We ran GGA-PBEsol on an atomically thin sheet of W3S4Se2 (+1.2% biaxial strain in its plane) (remark: doubtful) and found that its hole mass (harmonic mean over directions) is 0.419 m_e.

We ran DFT-LDA on CrMoC2 [R-3m] (-1% biaxial strain in the (0001) plane) and found that its magnetic moment is 0.43 μB/atom.

When WGe [P2_13] (on the lattice of RuGe) is calculated with rev-vdW-DF2, the density of states within about 0.4 eV of the Fermi level is 0.572 states/eV per atom.

When InAlP2 [P-4m2] is calculated with PBE0@PBE, the calculated smallest direct gap is 3.174 eV. Experiment gives Al0.5In0.5P (alloy, F-43m) a smallest direct gap of 2.61 eV (film, 6e+17 carriers per cm³, p-type cladding layer in laser structure, photoreflectance).

We ran GGA-PBEsol on Tl2Na2PBr [P4mm] (remark: doubtful: the gap is so narrow that the bands may be inverted) and found that its electron effective mass is 0.32 m_e.

When Pd6Si2Ge [P-62c] is calculated with PW91 (remark: doubtful: it includes the strain energy of another functional's geometry), the energy relative to the P-6 order is 5.727 meV/atom.

We ran r²SCAN+SOC on HfTiC2 [P4/mmm] and found that its calculated band gap is 0.00 eV.

When NiCo2Se4 [Fd-3m] is calculated with GGA-PBEsol, the formation energy is -0.40 eV/atom.

We ran HSEsol on HfZrSe4 [I-4m2] (+3% uniaxial strain along [001]) (remark: doubtful: the step to a band edge, which was taken from another method's bands, may not hold here) and found that its calculated band gap is 0.48 eV.

When a sheet of HfZrSn2Se8 (-1.5% biaxial strain in its plane) is calculated with rSCAN, the work function is 5.91 eV.

We ran DFT-LDA on SnGeO4 [Cmmm] (+3% uniaxial strain along [100]) and found that its energy relative to the unstrained cell is 10.37 meV/atom and its uniaxial stress, positive in tension is 10.36 GPa.

When VSe2 [P-3m1] is calculated with PBE+D3(BJ), the volume is 18.8 Å³/atom.

When ScInN2 [P-6m2] is calculated with GGA-PBEsol, the lowest optical phonon at the zone centre (negative if imaginary) is 164.9 cm⁻¹.

We ran LAK on RuCoPtSi6 [Imm2] (+1.5% biaxial strain in the (100) plane, other dimensions held) and found that its density of states within about 0.2 eV of the Fermi level is 0.183 states/eV per atom, its energy relative to the unstrained cell is 7.698 meV/atom and its mean in-plane stress, positive in tension is 5.792 GPa.

When TiPb2TaO6 [Fm-3m] is calculated with SevenNet-0 (machine-learned potential), the formation energy is -2.24 eV/atom.

We ran AM05 on Sc2Al [P6_3/mmc] (on the lattice of Sc2In) and found that its density of states within about 0.2 eV of the Fermi level is 1.250 states/eV per atom.

When ScGa2Y3N6 [C2/m] is calculated with SevenNet-0 (machine-learned potential), the shear modulus (Hill average) is 46.66 GPa, the Young's modulus (Hill average) is 128.3 GPa, the Poisson's ratio (Hill average) is 0.375, the longitudinal speed of sound in a polycrystal is 6.326 km/s, the transverse speed of sound in a polycrystal is 2.829 km/s and the elastic Debye temperature is 407.2 K.

We ran r²SCAN on alpha-Ca and found that its density of states within about 0.2 eV of the Fermi level is 1.126 states/eV per atom.

We ran MACE-MPA-0+D3(BJ) (machine-learned potential) on SnSiO4 [F-43m] and found that its shear modulus (Hill average) is 24.69 GPa, its Young's modulus (Hill average) is 68.58 GPa, its elastic constant C11 is 118.5 GPa, its elastic constant C12 is 95.19 GPa, its elastic constant C44 is 40.62 GPa and its Poisson's ratio (Hill average) is 0.389.

When KScMg2F8 [Cm] is calculated with PET-MAD-S 1.6 (machine-learned potential), the volume is 12.7 Å³/atom.

We ran DFT-LDA on Ba2AlTaO6 [P4/mmm] and found that its volume is 12.4 Å³/atom.

We ran PET-OMAD-S (machine-learned potential) on PtCuAl3 [P3m1] and found that its volume is 15.3 Å³/atom.

When Si4Ge3C [Pm] is calculated with r²SCAN (remark: doubtful: it includes the strain energy of another functional's geometry), the formation energy is 0.29 eV/atom.

When Sc2CuSiN4 [P-6m2] is calculated with DFT-LDA, the density of states within about 0.2 eV of the Fermi level is 0.491 states/eV per atom.